DFT results

(110)-oriented molybdenum with 14.3 × 10¹⁴ sulfur atoms/cm² added to its bare surface, recoil ejection of S from the surface, outermost S atom with 1 S-Mo bond to the surface, 6.231 eV recoil along the outward surface normal, 0.84 nm² cell, 0 K, single trajectory | r²SCAN molecular dynamics | normal kinetic energy of the S atom at 8.89 fs 5.10 eV | normal kinetic energy of the S atom at 19.31 fs 3.49 eV | normal kinetic energy of the S atom at 31.59 fs 2.31 eV | normal kinetic energy of the S atom at 45.98 fs 1.48 eV | normal kinetic energy of the S atom at 65.74 fs 0.84 eV | normal kinetic energy of the S atom at 92.46 fs 0.44 eV